First-principles data

| compound | space group | method | B_0 [GPa] |
|---|---|---|---|
| Ba4CaTe5 | I4/mmm, No. 139 | PBEsol | 33 |
| LaY4LiS8 | I-4 | PBEsol | 79 |